With r2SCAN, we obtain for the (101) surface of LaPd₄In₂ (I4/mmm, no. 139) (top layer half a plane of La, then In) a specific surface energy of 1.15 J m⁻².
With r²SCAN+rVV10, we obtain for a small electron polaron in ScSbSe₃ (P2₁/m, no. 11) (remark: no self-trapped carrier was found) a self-trapping energy of 0.00 eV.
With r²SCAN+rVV10, we obtain for Re₃Se₄Cl (P1̄, no. 2) an exfoliation energy of 22.4 meV/Å², an exfoliation energy per atom of 61 meV per atom and a monolayer E_vac − E_VBM of 6.68 eV.
With r²SCAN with HSE06 band edges, we obtain for chalcopyrite GaAlAs2 (I-42d) a p-type Fermi-level pinning energy relative to the valence band maximum of -0.52 eV and an n-type pinning energy below the conduction band minimum of -0.07 eV.
With r2SCAN, we obtain for AlF3 (Pm-3m) a formation enthalpy of -3.86 eV atom⁻¹. Experiment gives AlF3 (R-3c) a formation enthalpy of -1510.4 kJ/mol (single crystal, 298.15 K, fluorine combustion calorimetry).
With r²SCAN+rVV10 with HSE06 band edges, we obtain for interstitial Br in Cs3Bi2Br9 (P-3m1) (in the growth that favours it most) an energy of defect formation with the Fermi level at the gap centre of 1.08 eV.
Calculations on substitutional N complexed with substitutional Sn in diamond-cubic germanium (Fd3̄m, no. 227) with HSE06 yield a net magnetic moment of the defect with charge +1 of 0 Bohr magnetons, a net magnetic moment of the defect with charge 0 of 1 Bohr magnetons and a net magnetic moment of the defect with charge -1 of 0 Bohr magnetons.
Calculations on the (001) surface of LaSbO₄ (lanthanum orthoantimonate) (P2₁/c, no. 14) (top layer O, then LaO, from the bulk band edges) with r2SCAN yield an EA of 2.16 eV.
With r2SCAN, we obtain for the (100) surface of defect zinc-blende Si₃P₄ (top layer 2 P, then 2 Si, from the bulk band edges) an EA of 5.15 eV.
Calculations on Mn at the Ti position in BaTi₄O₉ (barium tetratitanate) (Pmmn, no. 59) (4e Wyckoff site, (x, y, z) = (0.25, 0.63, 0.25)) with r²SCAN with HSE06 band edges (remark: further charges may be stable) yield a ZPL energy for hole capture by the -1 charge state of 2.94 eV, a Franck–Condon relaxation energy on hole trapping by the -1 charge state of 1.03 eV, an average phonon energy for hole capture in charge state -1 of 78 meV, a lower limit of the Huang-Rhys parameter for hole capture at q = -1 of 13.1, a classical activation energy for non-radiative capture of a hole by the defect with charge -1 of 0.88 eV and a luminescence band maximum for radiative capture of a hole by the defect with charge -1 of 1.91 eV.
Calculations on Ga at the Al position complexed with Ge at the Al position in α-alumina with HSE06 yield a net magnetic moment of the defect with charge +1 of 0 Bohr magnetons and a net magnetic moment of the defect with charge -1 of 0 Bohr magnetons.
Calculations on a neutral vacant O site in BiCuO₃ (Pnma, no. 62) (Wyckoff position 8d at (0.17, 0.5, 0.82), in the O-rich limit) with r2SCAN yield a ΔEf of 1.60 eV.